ZrPO4F (C2/c, No. 15), Cl(O) center, site (0.16, 0.01, 0.41), multiplicity 8, Wyckoff letter f / r²SCAN with HSE06 band edges / zero-phonon line (ZPL) for hole capture at q = -1 4.30 eV / lattice relaxation energy for hole capture by the -1 charge state 1.47 eV / avg. phonon energy (h⁺ capture at q = -1) 89 meV / HR factor S, lower limit (h⁺ capture, charge state -1) 16.6 / ΔE_b (classical, nonradiative hole capture, q = -1) 1.36 eV / E_em (radiative h⁺ capture, initial charge -1) 2.83 eV